DFT results

r2SCAN+rVV10 gives the Wulff shape of hexagonal (P-3m1) La2O3 (bare, built from the faces (0001), (01-11), (10-10), (10-11), (11-20)) (remark: not checked against measurements) an area share of the (0001) faces of 15 %, an area share of the (10-10) faces of 0.0 %, an area share of the (01-11) faces of 84 %, an area share of the (10-11) faces of 0.0 % and an area share of the (11-20) faces of 0.0 %.